Calculated properties

Compound, Space group, Functional, Result
hafnium manganese antimonide (Hf5MnSb2), I4/mcm, r2SCAN meta-GGA, product of resistivity and electron mean free path along the least favourable axis 29.0 ×10⁻¹⁶ Ω m²; transport spin polarization -40 %
potassium selenide (K2Se3), Cmc21, r2SCAN+rVV10, conduction-band density-of-states effective mass 0.96 m_0; effective density of states in the conduction band at 300 K 2.4e+19 per cm³; gap to the next-higher conduction band 0.97 eV; effective mass (holes) 1.9 m_0; valence band DOS mass 3.7 m_0; 300 K effective density of valence-band states NV 1.8e+20 per cm³
potassium magnesium titanium oxide (K3MgTi7O16), P1, r2SCAN+U, minimum titanium–oxygen bond distance d_min 1.75 Å; minimum magnesium–oxygen bond distance d_min 2.03 Å; minimum potassium–oxygen bond distance d_min 2.70 Å
thallium fluoride (TlF5), Cm, r2SCAN+rVV10, calculated direct band gap 3.12 eV; calculated band gap including spin-orbit coupling 3.09 eV
FrAlPo2, C2/c, HSE06 hybrid DFT, calculated Eg 2.14 eV
intermetallic LaHfPd6, P4/mmm, r2SCAN meta-GGA, density of states at the Fermi energy including spin-orbit interaction 0.19 per eV per atom
intermetallic Sc5In2, R-3m, r2SCAN meta-GGA, product of resistivity and electron mean free path along the least favourable axis 45.5 ×10⁻¹⁶ Ω m²; transport spin polarization -15 %
C16H16O2, P21/c, r2SCAN+rVV10, minimum carbon–hydrogen bond distance d_min 1.08 Å; minimum carbon–oxygen bond distance d_min 1.24 Å; minimum C–C interatomic distance 1.36 Å
K6EuBr8, Fm-3m, r2SCAN+rVV10, mean Bader effective charge QB of K 0.84 e; mean Bader effective charge QB of Eu 1.52 e; mean Bader effective charge QB of Br -0.82 e
lithium barium copper phosphide (Li2BaCu2P2), R-3m, r2SCAN meta-GGA, unscreened free-electron (Drude) plasma energy 2.31 eV; minimum unscreened plasma energy over polarizations 1.84 eV; lowest plasmon frequency 0.78 eV; transparency bandwidth above the plasmon resonance 0.36 eV; solar absorptivity of the opaque material 67 %; light transmittance τv of a 10 nm layer 45 %
Ti5C4N, Immm, r2SCAN meta-GGA, optical absorption per unit volume of a small spherical particle in water between 400 and 700 nm 10 μm²/μm³; optical absorption per unit volume of a small spherical particle in water between 700 and 1350 nm 7.9 μm²/μm³
La4MnOSe6, P63mc, r2SCAN shifted to the HSE06 gap, threshold energy for direct absorption of 1 per micrometer 2.94 eV; calculated E_onset − Eg 0.15 eV; threshold energy for direct absorption of 10 per micrometer 3.54 eV; α_direct at λ = 589 nm 0.00 per μm; ideal solar conversion efficiency of a 0.5 micron thick PV cell without phonon-assisted absorption 5.0 %
intermetallic Y2Ir2Ga, Immm, r2SCAN meta-GGA, mean Bader atomic volume of yttrium 15.1 Å³; mean Bader atomic volume of iridium 26.7 Å³; mean Bader atomic volume of gallium 16.9 Å³
Na2CdGeSe4, C2, r2SCAN+rVV10, conduction-band effective mass 0.26 m_0
Rb2Au2ZrTe4, C222, r2SCAN+rVV10, conduction-band effective mass 0.56 m_0
bismuth tin selenide (Bi2Sn4Se7), C2/m, r2SCAN+rVV10, Bi 6s contribution to N(EF) in states per eV per Bi atom 0.002; Bi 6p contribution to N(EF) in states per eV per Bi atom 0.12; Sn 5s contribution to N(EF) in states per eV per Sn atom 0.030; Sn 5p contribution to N(EF) in states per eV per Sn atom 0.024; Se 4p contribution to N(EF) in states per eV per Se atom 0.036